Calculated properties

compound	symmetry	system	functional	remark	isotropic part of the ²⁹Si hyperfine tensor [MHz]	axial component b of the ²⁹Si hyperfine tensor (A∥ = a + 2b) [MHz]
diamond cubic Si	Fd-3m	interstitial Y, charge +1, spin 1, about C3v symmetry, nucleus: Si with 4 Si at 2.35 to 2.36 Å, 5.97 Å from the atom with the most spin, mean of 6 alike	PBEsol on HSE06 geometries	the ground state is unsure; the isotropic part lacks core polarization	-7.35	-0.36
Si2N2O	Cmc21	vacancy of Si, charge -1, spin 1/2, about C1 symmetry, nucleus: Si with 1 O at 1.63 Å and 3 N at 1.71 to 1.74 Å, 1.71 Å from the atom with the most spin, the lower in isotropic coupling's size of 2 such	DD-PBE0 on HSE06 geometries	this charge is never the stable one; the isotropic part lacks core polarization	32.0	-1.16
4H-SiC	P63mc	chlorine–vacancy complex (Cl_{C}–V_{Si}), 4H polytype, charge 0, spin 1/2, on the hexagonal site of C and the quasi-cubic site of Si, about C1 symmetry, nucleus: Si with 4 C at 1.84 to 1.90 Å, 1.84 Å from the atom with the most spin, the lower in isotropic coupling's size of 2 such	PBEsol on HSE06 geometries	the isotropic part lacks core polarization	17.7	-0.92
β-Si3N4	-	titanium on the silicon site (Ti_{Si}), charge -2, spin 1, about Cs symmetry, nucleus: Si with 4 N at 1.72 to 1.74 Å, 4.66 Å from the atom with the most spin	HSE06	the isotropic part lacks core polarization	-12.1	-0.67
low quartz (SiO2)	-	carbon–copper complex (C_{Si}–Cu_{i}), charge 0, spin 1/2, about C2 symmetry, nucleus: Si with 4 O at 1.59 to 1.67 Å, 3.76 Å from the atom with the most spin, mean of 2 alike	r2SCAN on HSE06 geometries	the isotropic part lacks core polarization	1.12	-0.28
zircon-type HfSiO4	-	silicon monovacancy (V_{Si}), charge -1, spin 1/2, about C1 symmetry, nucleus: Si with 4 O at 1.63 Å, 2.91 Å from the atom with the most spin	PBEsol on HSE06 geometries	the isotropic part lacks core polarization	-0.18	-0.46